CsTi2SbO6 [R3, no. 146] (gap: G0W0, wavelength: 193, period: 100, width: 30, height: 150) was studied in Meep, on r2SCAN with the gap of G₀W₀@r2SCAN, where its extinction ratio of the wire grid at 193 nm equals 29.5 dB and its wire-grid transmission for the passed polarisation at 193 nm equals 21 %.
Within Meep, on r2SCAN with the gap of HSE06, GaVO4 [P2/c, no. 13] (gap: HSE06, wavelength: 193, period: 100, width: 30, height: 150) is found to have an extinction ratio of the wire grid at 193 nm of 51.9 dB and a wire-grid transmission for the passed polarisation at 193 nm of 28 %.
Within Meep, on r2SCAN+U with the gap of HSE06, Mn2CrTi2O8 [P1, no. 1] is found to have an extinction ratio of the wire grid at 193 nm of 42.4 dB and a wire-grid transmission for the passed polarisation at 193 nm of 26 %.
Ca3GeSe4 [R-3m] was studied in Meep, on r2SCAN+rVV10 with the gap of HSE06, where its extinction ratio of the wire grid at 193 nm equals 16.2 dB and its wire-grid transmission for the passed polarisation at 193 nm equals 27 %.
BaBi2O4 [C2/m] (gap: own, wavelength: 193, period: 100, width: 30, height: 150) was studied in Meep, on r2SCAN+rVV10, where its extinction ratio of the wire grid at 193 nm equals 36.8 dB and its wire-grid transmission for the passed polarisation at 193 nm equals 28 %.
SbOCl [P21/c] was studied in Meep, on r2SCAN+rVV10 with the gap of HSE06, where its extinction ratio of the wire grid at 193 nm equals 37.7 dB and its wire-grid transmission for the passed polarisation at 193 nm equals 26 %.
KBa5Ru2H12OF [P4/m, no. 83] was studied in Meep, on r2SCAN with the gap of HSE06, where its extinction ratio of the wire grid at 193 nm equals 39.8 dB and its wire-grid transmission for the passed polarisation at 193 nm equals 28 %.
Within Meep, on r2SCAN with the gap of HSE06, KBa11Ru3OsH24O3F [Pm, no. 6] is found to have an extinction ratio of the wire grid at 193 nm of 44.2 dB.